First-principles data

ScTaO4 in No. 115 / GGA-PBEsol / heat of formation: -3.17 eV per atom